Q: What does r²SCAN+rVV10 give for zinc-blende-type ZnO alloyed with Na and In at cation fractions of 8.33% and 8.33%, respectively (stress-free, Zn$_{40}$Na$_4$In$_4$O$_{48}$ SQS supercell, one configuration)?
A: The effective coordination number of O is 3.9 and the average bond length l$_{av}$ of O is 1.984 Å.

Task: estimate the r²SCAN with HSE06 band edges result for a palladium-for-magnesium substitution in magnesium aluminum oxide spinel (remark: less sure for a partly filled d or f shell; the carriers may be the host's own; a charge may not be stable; the host's gap may be too narrow).
Answer: trap level E$_t$ − E$_v$ (2+/1+) 0.68 eV and trap depth E$_c$ − E$_t$ (2+/1+) 6.50 eV

Q: What does r2SCAN give for migration of the vanadium interstitial in rhombohedral LAO (space group R$\bar{3}$c) (path: the lowest for long-range travel along one line, charge +2) (remark: rough, as the host's stress is far from linear; a rival form or path lies close; the supercell may bias an open shell's anisotropy; it may have changed its form; not checked against measurements)?
A: The diffusion barrier for the most favourable orientation under uniaxial [100] loading, strain +1% is 0.743 eV.

Task: estimate the r²SCAN+rVV10 result for one C atom on free-standing pristine monolayer h-BN (where it lands).
Answer: highest harmonic wavenumber of the guest with the sheet frozen 330 cm⁻¹, 2nd highest harmonic vibrational frequency of the guest (sheet fixed) 163 cm⁻¹ and harmonic frequency of the adsorbate's 3rd highest mode (substrate held fixed) 153 cm⁻¹

Task: estimate the r²SCAN+rVV10 + spin-orbit coupling result for Sb on Se's site in free-standing monolayer 1T-SnSe2 (remark: a shallow level, mostly set by the cell's size; depends on the cell's size; such values missed their lab check).
Answer: trap level E$_t$ − E$_v$ (1+/0) 0.75 eV, trap depth E$_c$ − E$_t$ (1+/0) 0.33 eV and vacuum-referenced (+1/0) charge transition level -5.55 eV

Task: estimate the r²SCAN+rVV10//rev-vdW-DF2 result for the reaction Hf(CH3O)(MeCp)2(NH3)* → Hf(CH3O)(MeCp)2(NH2)* + H* on Hf/N-terminated HfN(100) (remark: the same calculation in rev-vdW-DF2 missed its lab check).
Answer: intrinsic activation energy of the surface step, from the adsorbed reactant 0.47 eV

Q: What does PBEsol give for antipolar o-Hf$_{0.5}$Zr$_{0.5}$O$_2$ (Pbca) with 12.5% Ga cation substitution compensated by 3.12% vacancies on the O sublattice (on a (001) polar-phase template at 0% epitaxial strain, in its own energetically favored orientation, one Hf$_{14}$Zr$_{14}$Ga$_4$O$_{62}$ quasirandom configuration) (remark: not checked against measurements)?
A: The shortest edge length of the pseudo-cubic unit cell is 5.013 Å, the middle pseudocubic lattice parameter is 5.020 Å and the long-axis lattice parameter of the pseudocubic cell is 5.244 Å.

Q: What does HSE06 on r²SCAN geometries give for crystalline BP (F-43m) containing 3.12 C_P impurities per hundred P sites (1.3×10²¹ cm⁻³) (regularly spaced neutral dopants, constrained to the pristine r2SCAN cell, no SO coupling) (remark: this method missed its lab check)?
A: The conductivity effective mass of the undoped host with the same number of holes in the rigid-band model is 0.414 m0 and the unscreened plasma energy E$_p$ for an equal density of holes in the frozen band structure of the undoped crystal is 2.11 eV.

Task: estimate the HSE06 result for the argon interstitial in tetragonal PTO (remark: the guest may have taken a host atom's site; this charge state isn't settled).
Answer: shortest Ar–Ti bond length, q = +4 2.53 Å, shortest Ar–O bond length, q = +2 2.52 Å and shortest Ar–O bond length, q = 0 2.49 Å

Task: estimate the BEEF-vdW on rev-vdW-DF2 geometries result for an ordered monolayer of the carboxylic acid C11H5F17O2 (R-COOH → RCOO* + ½ H2, R = 1H,1H,2H,2H-perfluorodecyl) on clean Nb(110) (areal density 2.61 nm⁻², 1-molecule supercell) (remark: this kind of calculation missed its lab check; such changes were mostly too negative; a carboxylate has bent over, and binds through its carbon too).
Answer: work-function modification Δϕ due to the coating 0.16 eV

Q: What does B2GP-PLYP-D3(BJ)//ωB97X-D3(BJ) give for the gas-phase dissociative electron attachment e⁻ + PtHMe(cod) → PtH(cod) + CH3⁻ (cod: 1,5-cyclooctadiene) (remark: not checked against measurements)?
A: The E$_{th}$ (thermochemical, 0 K) is 3.15 eV.

Q: What does r2SCAN give for an In atom (with a share of the trapped electrons; neighbours O at 2.06, 2.20, 2.27 and 2.40 Å; nearest metal Zn at 2.57 Å; 1.93 Å from the defect) at an O vacancy (charge 0; the missing O was bonded to 2 In and 2 Zn; nearest metals Zn at 1.5 Å, In at 1.9 Å, In at 2.3 Å, Zn at 2.3 Å and Zn at 3.5 Å) in amorphous In-Ga-Zn oxide (In:Ga:Zn = 3:1:1) (remark: such values missed their lab check, which had only other elements; a learned potential made the glass; it may ionize in a larger cell)?
A: The C_Q (e²qQ/h) of ¹¹⁵In is -382 MHz and the asymmetry parameter of the nuclear quadrupole interaction is 0.68.

Task: estimate the LAK on r²SCAN geometries result for an O atom (bonded to 2 In and 1 Ga; 1.71 Å from the defect) at interstitial H (charge -1; as a hydroxyl; nearest metals Ga at 2.3 Å, Ga at 2.5 Å, In at 2.5 Å, Ga at 2.9 Å and In at 3.0 Å) in a-In-Ga-O (cation ratio In:Ga = 1:2) (remark: such values missed their lab check; a learned potential made the glass; metals trap two of the electrons, and in HSE06 such forms are almost never as stable as charge +1; includes a lasting rearrangement of the glass).
Answer: ¹⁷O QCC (C_Q) -3.06 MHz

Task: estimate the G0W0@ωB97X-D3(BJ)//ωB97X-D3(BJ) result for gaseous P(iPr)3 (name: triisopropylphosphine) (remark: not checked against measurements).
Answer: ionisation energy of occupied level 13, counted from the highest, degenerate levels grouped 20.6 eV, ionisation energy of occupied level 14, counted from the highest, degenerate levels grouped 22.2 eV, ionisation energy of occupied level 15, counted from the highest, degenerate levels grouped 24.6 eV and ionisation energy of occupied level 16, counted from the highest, degenerate levels grouped 25.3 eV

Task: estimate the ωB97M-V/C-PCM//B3LYP-D4 result for the Al-O bond-breaking step in the wet etch of Al(OH)$_2$(H$_2$O)-OSi(OH)$_3$ (cluster model of Al silicate) by aqueous H$_2$O$_2$ (O-O bond retained) (3 additional explicit waters, etchant concentration 1 mol/L, via initial coordination of the entering group to the metal) (remark: this method missed its lab check; the metal has fewer neighbors than in many solids, so may react far more easily than its film; the metal may hold too few waters; ωB97M-V's barriers on metals are below measured ones; forms with a further bridge, which can be much lower, were left out).
Answer: free energy of activation ΔG$_{act}$ (25 °C, max. rise from reactants or any prior minimum) 50.8 kJ/mol and log₁₀(k$_{TST}$/s⁻¹) per bond (25 °C, [etchant] = 1 M) 3.9

Q: What does r2SCAN give for a gold-for-zinc substitution in cubic zinc(II) selenide (charge -1, atom: Se with 3 Zn at 2.41 Å and 1 Au at 2.58 Å, 2.6 Å from the defect)?
A: The net Bader charge on Se in the ground state is -0.69 e and the change in Se Bader charge relative to the perfect crystal is 0.11 e.

Task: estimate the rev-vdW-DF2 result for WO$_2$Cl$_2$* dissociation to WOCl$_2$* + O* on the (112) face of Si-terminated tetragonal WSi$_2$ carrying 4.0 N(CH$_3$)$_2$ per nm² (slab area 1.24 × 10⁻¹⁴ cm² per cell) (remark: this method missed its lab check on clean surfaces' barriers; the surface itself rearranges; the layer rearranges into a higher form than its reference, and a lower one may exist).
Answer: intrinsic activation energy of the surface step, from the adsorbed reactant 0.95 eV and difference in gas-referenced transition-state energy between the covered and clean surfaces (covered − clean) 1.31 eV

Q: What does HSE06 give for the copper interstitial adjacent to a zirconium-for-silicon substitution in α-quartz silicon dioxide (charge 0, spin 1/2, about C1 symmetry, nucleus: O with 2 Si at 1.63 to 1.64 Å and 1 Cu at 2.19 Å, 2.19 Å from the atom with the most spin) (remark: this charge is never the stable one)?
A: The local p-channel spin population (PAW-sphere projection) is 0.008 electrons.

Task: estimate the HSE06 on r²SCAN geometries result for an O atom (bonded to 3 In; 1.88 Å from the defect) at interstitial H (charge -1; as a hydroxyl; nearest metals In at 2.5 Å, In at 2.6 Å, In at 2.8 Å, In at 2.9 Å and In at 3.0 Å) in amorphous In2O3 (remark: such values missed their lab check; a learned potential made the glass; it may ionize in a larger cell; metals trap two of the electrons, and in HSE06 such forms are almost never as stable as charge +1; includes a lasting rearrangement of the glass; the sign means little, as η is near 1).
Answer: ¹⁷O QCC (C_Q) -2.46 MHz

Q: What does r2SCAN give for hexagonal ZnO (zinc(II) oxide) (space group P6$_3$mc) (WZ, isotropic in-plane tensile strain in (10$\bar{1}$0), out-of-plane σ$_{zz}$ = 0) (remark: past the first instability in r2SCAN)?
A: The separation of the zinc–oxygen neighbours most extended by the load when biaxially strained by 14% is 2.220 Å, the separation of the zinc–oxygen neighbours most extended by the load when biaxially strained by 15% is 2.281 Å and the separation of the zinc–oxygen neighbours most extended by the load when biaxially strained by 16% is 2.658 Å.

Q: What does RPBE on r²SCAN geometries give for dissolved Ga in cubic RuSi (ruthenium monosilicide) (space group Pm$\bar{3}$m) (chemical potentials bounded by the elemental phases or spontaneous vacancy formation, competing compounds not considered) (remark: the same calculation in r2SCAN missed its lab check; may not be converged with the cell's size; this route is in doubt)?
A: The equilibrium activation energy Q for diffusion via Ru vacancies in the Ru-rich limit, measured from its lowest-energy site is 7.39 eV, the equilibrium E$_a$ for Si-vacancy-assisted diffusion from the ground-state site, Ru-rich is 1.75 eV, the equilibrium E$_a$ for Ru-vacancy-assisted diffusion from the ground-state site, Si-rich is 5.97 eV and the equilibrium activation energy Q for diffusion via Si vacancies in the Si-rich limit, measured from its lowest-energy site is 2.22 eV.

Q: What does r²SCAN ΔSCF on r²SCAN+rVV10 geometries give for a C atom (in C8H13Pt; bonded to H and 2 C; C-C 1.37 to 1.42 Å) of reacted Pt(MeCp)Me3 (split into C8H13Pt (on Ge and Si) and CH3 (on Si)) on p(2×2) asymmetric-dimer phase of clean Si$_{0.5}$Ge$_{0.5}$(100) (adsorption density 0.82 nm⁻²) (remark: not checked against measurements; one random arrangement of the alloy; other products may be lower)?
A: The initial-state part of the C 1s shift (relative to C bonded to H, 2 C and Pt in gaseous Pt(MeCp)Me3, C-C 1.43 Å, C-Pt 2.33 Å) is 0.81 eV.

Q: What does RPBE + transition-state theory with a kT/h prefactor give for a regular Si-N bond near the interface of Si3N4 on the polar faces of Al0.25Ga0.75N (1.1 Å into the amorphous Si3N4 from interface 2, the N face, (000-1), of Al0.25Ga0.75N against Si3N4, total charge 0, reaction: Si-N + HF → Si-F + H-N) (remark: one path at one site in one model; the bonds that change differ from those named; may include a change elsewhere in the stack; not checked against measurements)?
A: The log10 of the forward rate constant (s⁻¹) from the ZPE-corrected barrier at 125 °C is -28.8, the log10 of the forward rate constant (s⁻¹) from the ZPE-corrected barrier at 400 °C is -11.5, the log10 of the ZPE-corrected reverse rate constant in s⁻¹ at 125 °C is -23.7 and the log10 of the ZPE-corrected reverse rate constant in s⁻¹ at 400 °C is -8.5.

Task: estimate the HSE06 result for a manganese-for-titanium substitution in anatase titania (charge -2, spin 5/2, about D2d symmetry, nucleus: Mn with 6 O at 2.05 to 2.19 Å, part of the defect and with the most spin) (remark: transition-metal guests' couplings missed their lab check; the orbital term is left out, and may be large).
Answer: isotropic ⁵⁵Mn HFC a$_{iso}$ -159 MHz and axial hyperfine constant b(⁵⁵Mn) (A∥ = A$_{iso}$ + 2b) 0.46 MHz